Simulation summary

Task: estimate the HISS result for Fe4Co3Mn (Pmmm) (on the lattice of Fe4Pt3Mn).
Answer: density of electronic states g(E) within roughly 0.2 eV on either side of the Fermi level 0.226 states/eV per atom, spin polarization near the Fermi level 6.66 % and maximum site-projected spin moment 4.340 μB

Q: What does SCAN give for intermetallic WPd2Pt (I4/mmm, No. 139) (+4.5% biaxial strain in the (001) plane)?
A: The density of electronic states g(E) within roughly 0.2 eV on either side of the Fermi level is 0.685 states/eV per atom and the Fermi velocity averaged over the Fermi surface is 4.187 10⁵ m/s.

Q: What does r2SCAN meta-GGA give for intermetallic ErAuAg4 (F-43m, No. 216) (remark: not the ground state)?
A: The density of electronic states g(E) within roughly 0.2 eV on either side of the Fermi level is 1.787 states/eV per atom, the spin polarization near the Fermi level is -69.12 % and the maximum site-projected spin moment is 2.556 μB.

Task: estimate the rSCAN result for LaNiCuSi2 (lanthanum nickel copper silicide) (P4/nmm, No. 129) (+1.5% biaxial strain in the (001) plane, other dimensions held).
Answer: density of electronic states g(E) within roughly 0.2 eV on either side of the Fermi level 0.384 states/eV per atom

Task: estimate the HSE06 hybrid DFT result for L12 TiPd3 (Pm-3m, No. 221).
Answer: density of electronic states g(E) within roughly 0.2 eV on either side of the Fermi level 0.239 states/eV per atom and Fermi velocity averaged over the Fermi surface 4.613 10⁵ m/s

Task: estimate the r2SCAN-L result for intermetallic W4Ir2PtAg (Pmm2, No. 25) (+1% biaxial strain in the (001) plane, other dimensions held).
Answer: density of electronic states g(E) within roughly 0.2 eV on either side of the Fermi level 0.534 states/eV per atom

Q: What does HSE06 hybrid DFT give for intermetallic ScPdCu3Ni (R3m, No. 160)?
A: The density of electronic states g(E) within roughly 0.2 eV on either side of the Fermi level is 0.281 states/eV per atom.

Q: What does r2SCAN meta-GGA give for BaAuCdGe2 (barium gold cadmium germanide) (I-4m2, No. 119)?
A: The density of electronic states g(E) within roughly 0.2 eV on either side of the Fermi level is 0.266 states/eV per atom.

Task: estimate the N12-SX result for intermetallic Y4Pd3Pt (P4/mmm, No. 123).
Answer: density of electronic states g(E) within roughly 0.2 eV on either side of the Fermi level 0.374 states/eV per atom

Task: estimate the DFT-LDA result for MnFeGe2 (manganese iron germanide) (P4/mmm, No. 123).
Answer: density of electronic states g(E) within roughly 0.2 eV on either side of the Fermi level 0.807 states/eV per atom, Fermi velocity averaged over the Fermi surface 2.940 10⁵ m/s, spin polarization near the Fermi level -28.35 % and maximum site-projected spin moment 0.603 μB

Q: What does r2SCAN meta-GGA give for intermetallic WPd7Pt (Imm2, No. 44)?
A: The density of electronic states g(E) within roughly 0.2 eV on either side of the Fermi level is 0.715 states/eV per atom.

Q: What does optB88-vdW give for Ti2Mo2CN (Imm2, No. 44) (-4.5% biaxial strain in the (100) plane, other dimensions held)?
A: The density of electronic states g(E) within roughly 0.2 eV on either side of the Fermi level is 0.806 states/eV per atom, the strain energy is 71.82 meV per atom and the mean in-plane stress (negative in compression) is -22.68 GPa.

Q: What does mBEEF give for WAs (tungsten arsenide) (Pnma, No. 62) (on the lattice of WP)?
A: The density of electronic states g(E) within roughly 0.2 eV on either side of the Fermi level is 0.344 states/eV per atom.

Task: estimate the GGA-PBEsol result for Ca3Ga4Si2 (calcium gallium silicide) (C2/m, No. 12) (+2% uniaxial strain along [100], other dimensions held).
Answer: density of electronic states g(E) within roughly 0.2 eV on either side of the Fermi level 0.303 states/eV per atom, strain energy 2.215 meV per atom and σ (uniaxial, tension positive) 1.825 GPa

Q: What does MS1 give for Au7Al3 (C2/m)?
A: The density of electronic states g(E) within roughly 0.2 eV on either side of the Fermi level is 0.231 states/eV per atom.

Task: estimate the BEEF-vdW result for intermetallic Rh4AuCd3 (P4/mmm, No. 123).
Answer: density of electronic states g(E) within roughly 0.2 eV on either side of the Fermi level 1.356 states/eV per atom

Q: What does r2SCAN+SOC give for ZrPo (P63/mmc, No. 194) (+0.5% uniaxial strain along [1-100])?
A: The density of electronic states g(E) within roughly 0.2 eV on either side of the Fermi level is 0.331 states/eV per atom.

Q: What does GGA-PBEsol give for intermetallic WCo3 (P4/mmm, No. 123) (remark: doubtful)?
A: The density of electronic states g(E) within roughly 0.2 eV on either side of the Fermi level is 0.991 states/eV per atom.

Q: What does GGA-PBEsol give for TiMoN2 (titanium molybdenum nitride) (R-3m, No. 166)?
A: The density of electronic states g(E) within roughly 0.2 eV on either side of the Fermi level is 0.537 states/eV per atom and the Fermi velocity averaged over the Fermi surface is 5.441 10⁵ m/s.

Q: What does r2SCAN meta-GGA give for intermetallic NiCu6 (C2/m, No. 12) (+0.75% uniaxial strain along [010])?
A: The density of electronic states g(E) within roughly 0.2 eV on either side of the Fermi level is 0.413 states/eV per atom, the strain energy is 0.276 meV per atom and the σ (uniaxial, tension positive) is 1.022 GPa.

Q: What does AM05 give for ThCr2Si2-type BaRu2As2 (I4/mmm)?
A: The density of electronic states g(E) within roughly 0.2 eV on either side of the Fermi level is 0.350 states/eV per atom.

Task: estimate the GGA-PBEsol result for intermetallic Co2Cu (P2/m, No. 10).
Answer: density of electronic states g(E) within roughly 0.2 eV on either side of the Fermi level 1.137 states/eV per atom, spin polarization near the Fermi level -71.40 % and maximum site-projected spin moment 1.636 μB

Task: estimate the mBEEF result for intermetallic AgCu2Sn4 (R-3m, No. 166).
Answer: density of electronic states g(E) within roughly 0.2 eV on either side of the Fermi level 0.385 states/eV per atom

Task: estimate the r2SCAN meta-GGA result for MgZnSSe (P2/m, No. 10).
Answer: density of electronic states g(E) within roughly 0.2 eV on either side of the Fermi level 0.129 states/eV per atom